{"formula": "MgHg2Te3", "sg": "Imm2", "case": "at 4 GPa", "xc": "DFT-PBEsol", "remark": "without LO-TO splitting", "highest optical phonon frequency at Γ [cm-1]": 287}
{"formula": "Bi₃InO", "sg": "Pm-3m, no. 221", "xc": "DFT-r2SCAN", "remark": "doubtful; without LO-TO splitting", "highest optical phonon frequency at Γ [cm-1]": 62}